{"compound": "Sb2(PO4)2(P2O7)", "space_group": "#147", "method": "r2SCAN+rVV10", "incompressibility [GPa]": 56}